DFT results

Task: estimate the HSE result for C on O's site next to Y on Hf's site in HfO2 [Pca21] (charge 0, spin 1/2, on the O site with 4 Hf at a mean 2.18 Å, about C1 symmetry, nucleus: C with 1 O at 1.44 Å, 3 Hf at 2.21 to 2.38 Å and 1 Y at 2.59 Å, part of the defect and with the most spin) (remark: the electron may be partly the host's own).
Answer: isotropic ¹³C hyperfine coupling constant 59.8 MHz, dipolar part of the ¹³C hyperfine interaction, (A∥ − A_iso)/2 64.5 MHz, net spin within the atom's Voronoi cell 0.662 electrons, integrated s spin density inside the atomic PAW sphere 0.020 electrons and local p-channel spin population (PAW-sphere projection) 0.346 electrons

Task: estimate the RPBE result for substitutional Ni on Si sites at the (114)[11̄0] symmetric tilt grain boundary of C11b-WSi₂ (area per solute atom of 0.82 nm²) (remark: not checked against measurements; the fracture surfaces are metastable).
Answer: solute-induced change in the work of separation per solute atom in the Rice-Wang model, solute staying where cleavage leaves it (negative = embrittling) 1.47 eV

Task: estimate the r2SCAN with HSE06 band edges result for Al-site Pd in Al₂MgO₄ spinel (remark: less sure for a partly filled d or f shell; the host's gap may be too narrow).
Answer: charge-state transition level (+1/0) referenced to the VBM 3.20 eV, charge-state transition level (+1/0) under the CBM 3.98 eV, charge-state transition level (0/-1) referenced to the VBM 3.97 eV, charge-state transition level (0/-1) under the CBM 3.21 eV, charge-state transition level (-1/-2) referenced to the VBM 5.79 eV and charge-state transition level (-1/-2) under the CBM 1.39 eV

Q: What does rev-vdW-DF2 give for Pt substituting for one Ti atom at a depth of 3.1 Å in Si/Ti-terminated TiSi(210) (unit-cell axes b < c < a)?
A: The vertical offset of Pt above the highest atoms of the clean substrate is -2.69 Å, the Δr(Pt) relative to the lattice site is 0.47 Å, the shortest Pt–Si distance is 2.53 Å, the shortest Pt–Ti distance is 2.73 Å, the Bader charge on Pt is -1.11 e and the maximum host-atom displacement Δr_max is 0.30 Å.